According to CCSD(T)//ωB97X-D3(BJ), the gas-phase dissociative electron attachment e⁻ + CF3CH=CHF → CF3CHCH⁻ + F (parent molecule: (E)-1,3,3,3-tetrafluoropropene) (remark: not checked against measurements) has a thermochemical reaction threshold ΔE(0 K) of 3.69 eV.

At the PBE0-D3(BJ)//ωB97X-D3(BJ) level, the gas-phase dissociative electron attachment e⁻ + GeF4(SMe2) → GeF3(SMe2)⁻ (as loosely held pieces) + F (remark: not checked against measurements) shows a thermochemical reaction threshold ΔE(0 K) of 1.54 eV.

At the r²SCAN-D4//ωB97X-D3(BJ) level, the gas-phase ion-pair formation e⁻ + SiMe2Cl2 → SiMeCl2⁺ + CH3⁻ + e⁻ (remark: not checked against measurements) shows a thermochemical reaction threshold ΔE(0 K) of 11.14 eV.

According to r²SCAN-D4//ωB97X-D3(BJ), the gas-phase dissociative electron attachment e⁻ + SiH2(SMe) → SiH(SMe)⁻ + H (remark: not checked against measurements) has a thermochemical reaction threshold ΔE(0 K) of 1.53 eV.

At the ωB97M-V//ωB97X-D3(BJ) level, the gas-phase dissociative ionization e⁻ + ZrCl4(NCMe) → ZrCl4⁺ + MeCN + 2 e⁻ (NCMe: acetonitrile) (remark: not checked against measurements) shows a thermochemical reaction threshold ΔE(0 K) of 12.02 eV.

At the r²SCAN-D4//ωB97X-D3(BJ) level, the gas-phase ion-pair formation e⁻ + MoOCl(NEtMe) → MoCl(NEtMe)⁺ (rearranged) + O⁻ + e⁻ (remark: not checked against measurements; a ground state's spin is unsure) shows a thermochemical reaction threshold ΔE(0 K) of 11.75 eV.

At the r²SCAN-D4//ωB97X-D3(BJ) level, the gas-phase dissociative ionization e⁻ + Zr(vinyl)(OMe)3 → Zr(OMe)3⁺ + C2H3 + 2 e⁻ (remark: not checked against measurements) shows a thermochemical reaction threshold ΔE(0 K) of 9.04 eV.

According to PBE0-D3(BJ)//ωB97X-D3(BJ), the gas-phase dissociative electron attachment e⁻ + MgEtCl → MgEt + Cl⁻ (remark: not checked against measurements) has a thermochemical reaction threshold ΔE(0 K) of 1.20 eV.

According to PBE0-D3(BJ)//ωB97X-D3(BJ), the gas-phase dissociative electron attachment e⁻ + MgH(NHMe) → MgH⁻ + NHMe (remark: not checked against measurements) has a thermochemical reaction threshold ΔE(0 K) of 2.19 eV.

At the PBE0-D3(BJ)//ωB97X-D3(BJ) level, the gas-phase dissociative electron attachment e⁻ + Rh(acac)(cod) → Rh(acac)⁻ + cod (acac: acetylacetonato, cod: 1,5-cyclooctadiene) (remark: not checked against measurements; a ground state's spin is unsure) shows a thermochemical reaction threshold ΔE(0 K) of 3.19 eV.

At the ωB97M-V//ωB97X-D3(BJ) level, the gas-phase dissociative ionization e⁻ + ZrCp → Zr + Cp⁺ + 2 e⁻ (remark: not checked against measurements; a ground state's spin is unsure; an atom's spin-orbit lowering may be too small) shows a thermochemical reaction threshold ΔE(0 K) of 12.30 eV.

According to ωB97M-V//ωB97X-D3(BJ), the gas-phase ion-pair formation e⁻ + ZnMe(OCH2CF3) → Zn(OCH2CF3)⁻ + CH3⁺ + e⁻ (remark: not checked against measurements) has a thermochemical reaction threshold ΔE(0 K) of 10.91 eV.

According to CCSD(T)//ωB97X-D3(BJ), the OH⁻ + TeO2 fragmentation channel in DEA to gaseous TeO2(OH) (remark: not checked against measurements) has a thermochemical reaction threshold ΔE(0 K) of -0.37 eV.

At the CCSD(T)//ωB97X-D3(BJ) level, the gas-phase DI channel e⁻ + SnClBr3 → 2e⁻ + SnBr3⁺ + Cl (remark: not checked against measurements) shows a thermochemical reaction threshold ΔE(0 K) of 11.72 eV.

At the ωB97M-V//ωB97X-D3(BJ) level, the gas-phase dissociative ionization e⁻ + CoCl(CO)2 → Co(CO)2⁺ + Cl + 2 e⁻ (remark: not checked against measurements) shows a thermochemical reaction threshold ΔE(0 K) of 10.61 eV.

At the ωB97M-V//ωB97X-D3(BJ) level, the gas-phase dissociative electron attachment e⁻ + GaMe(CF3) → Ga(CF3)⁻ + CH3 (remark: not checked against measurements) shows a thermochemical reaction threshold ΔE(0 K) of 0.70 eV.

According to CCSD(T)//ωB97X-D3(BJ), the gas-phase dissociative electron attachment e⁻ + SiMeCl → SiCl⁻ + CH3 (remark: not checked against measurements) has a thermochemical reaction threshold ΔE(0 K) of 1.88 eV.

At the r²SCAN-D4//ωB97X-D3(BJ) level, the gas-phase dissociative electron attachment e⁻ + InH2(OSiMe3) → InH(OSiMe3)⁻ + H (remark: not checked against measurements) shows a thermochemical reaction threshold ΔE(0 K) of 0.85 eV.

According to PBE0-D3(BJ)//ωB97X-D3(BJ), the gas-phase dissociative electron attachment e⁻ + HfCl4(NMe3) → HfCl3(NMe3) + Cl⁻ (remark: not checked against measurements) has a thermochemical reaction threshold ΔE(0 K) of 1.53 eV.

At the ωB97M-V//ωB97X-D3(BJ) level, the gas-phase dissociative ionization e⁻ + tfac → CH3C(O)CHCCF3 + O⁺ + 2 e⁻ (parent molecule: the neutral radical of the trifluoroacetylacetonato ligand) (remark: not checked against measurements) shows a thermochemical reaction threshold ΔE(0 K) of 19.31 eV.

At the CCSD(T)//ωB97X-D3(BJ) level, the gas-phase dissociative ionization e⁻ + GaEt2Cl → GaEt2 + Cl⁺ + 2 e⁻ (remark: not checked against measurements) shows a thermochemical reaction threshold ΔE(0 K) of 17.64 eV.

At the CCSD(T)//ωB97X-D3(BJ) level, gas-phase negative ion formation via e⁻ + IrO2Br → IrOBr + O⁻ (remark: not checked against measurements; some of this molecule's thresholds have a large triples correction; spin-contaminated) shows a thermochemical reaction threshold ΔE(0 K) of 3.62 eV.

According to ωB97M-V//ωB97X-D3(BJ), the gas-phase ion-pair formation e⁻ + SnH3(iPr) → SnH3⁻ + iPr⁺ + e⁻ (remark: not checked against measurements) has a thermochemical reaction threshold ΔE(0 K) of 7.94 eV.

At the B2GP-PLYP-D3(BJ)//ωB97X-D3(BJ) level, the gas-phase dissociative electron attachment e⁻ + MoEtCl4 → MoCl4⁻ + C2H5 (remark: not checked against measurements) shows a thermochemical reaction threshold ΔE(0 K) of -1.60 eV.